First-principles data

compound & symmetry & method & result \\
\hline
beta-Nb2C & P-31m & r2SCAN+rVV10 & near-Fermi-level density of states (DOS, window half-width ≈ 0.4 eV) 0.437 states/eV per atom \\
Ru$_{4}$Co$_{5}$Ir$_{3}$ & #5 & DFT (PBEsol) & near-Fermi-level density of states (DOS, window half-width ≈ 0.4 eV) 1.246 states/eV per atom; alloy formation enthalpy from the Immm parent compounds RuCo$_{2}$ and RuIr$_{2}$ -5.519 meV atom⁻¹ \\